First-principles data

Task: estimate the HSE06 result for La3GaO6 (Cmc21).
Answer: theoretical least direct gap 5.61 eV and theoretical band gap with spin-orbit coupling 5.46 eV

Q: What does r2SCAN give for a (100)-oriented surface of Mn3NiSi (P213)?
A: The surface energy is 1.98 J/m2.

Q: What does r2SCAN give for Mn2CoAl (P42/mnm)?
A: The shear modulus is 81 GPa and the Young's modulus is 196 GPa.

Task: estimate the r2SCAN result for Au2Ga3Al (P4/nmm).
Answer: density 9.37 g/cm³, energy above competing phases 0 meV/atom, cohesive energy 3.43 eV/atom and states at Fermi level 0.28 per eV per atom